{"compound": "Zn₂KBO₃Cl₂", "space_group": "R32, rhombohedral", "system": "+0.75% biaxial strain in the (0001) plane", "method": "PBE0", "remark": "without LO-TO splitting", "maximum zone-center phonon frequency (no LO-TO splitting) [cm⁻¹]": 1272}
{"compound": "InAl3AsP3", "space_group": "R3m", "method": "r²SCAN", "remark": "without LO-TO splitting", "maximum zone-center phonon frequency (no LO-TO splitting) [cm⁻¹]": 460}
{"compound": "Nb4VCrC2N4", "space_group": "Cm", "system": "-3% biaxial strain in the (100) plane", "method": "r²SCAN", "remark": "without LO-TO splitting", "maximum zone-center phonon frequency (no LO-TO splitting) [cm⁻¹]": 764}
{"compound": "MnCoZn4", "space_group": "P4/mmm", "system": "-3% uniaxial strain along [100]", "method": "PET-OMat-S (machine-learned potential)", "remark": "without LO-TO splitting", "maximum zone-center phonon frequency (no LO-TO splitting) [cm⁻¹]": 240}